DFT results

crystal & case & theory & remark & result \\
\hline
H_i defect in amorphous In-Si oxide, cation ratio In:Si = 14:1 & number of atoms: 152, sample index: 1 & r²SCAN + transition-state theory & a learned potential made the glass; the activation energy is too high, to judge by measurements on In-Ga-Zn oxides & activation energy of the defect's diffusivity at charge +1, 100 to 400 °C 1.29 eV; base-10 logarithm of the diffusivity prefactor D0 in cm²/s in the +1 charge state, 100–400 °C -1.4 \\
oxygen vacancy (V_O) in amorphous indium gallium zinc oxide with In:Ga:Zn = 4:1:1 & number of atoms: 174, sample index: 3 & HISS + transition-state theory with r²SCAN prefactors & a learned potential made the glass; not checked against measurements & activation energy of the defect's diffusivity at charge +2, 100 to 400 °C 1.37 eV; base-10 logarithm of the diffusivity prefactor D0 in cm²/s in the +2 charge state, 100–400 °C 0.3 \\